First-principles data

Crystal & Space group & Method & Formation energy from the elements [eV atom⁻¹] & experiment \\
\hline
Zr2Si & I4/mcm & optB86b-vdW & -0.80 & formation enthalpy = -210 kJ/mol (298 K) \\
Fe1 O4 Zn1 & P2/c & r²SCAN & -1.07 & - \\
Ga1 Gd3 O6 & R-3 & r²SCAN & -3.29 & - \\
chalcopyrite AgInTe2 & - & r²SCAN & -0.38 & formation enthalpy = -123 kJ/mol, or -0.3187 eV/atom \\
Hf4Al2CN & P-3m1 & r²SCAN & -0.98 & - \\
PbSnO4 & P21212 & r2SCAN+rVV10 & -1.46 & - \\
Ge1 Mg2 N4 Sn1 & Pc & r²SCAN & -0.61 & - \\
Ag2 Ge1 S4 Sr1 & I222 & r²SCAN & -0.89 & - \\
Ba2 Bi1 Nb1 O6 & R-3 & r2SCANh & -2.69 & - \\
O8 Pb3 Sr2 & P6_3mc & r²SCAN & -1.64 & - \\
Co1 Tc8 & I4/mmm & r²SCAN & 0.19 & - \\
Lu2Co2Zn & Cmmm & r²SCAN & -0.21 & - \\